## HfTaNb4N6 in Pm, C substituting for N (next to 1 Hf, 3 Nb and 2 Ta), 1 in 12
PBEsol results
electronic DOS in a window of about ±0.4 eV centered on the Fermi energy: 0.300 states/eV per atom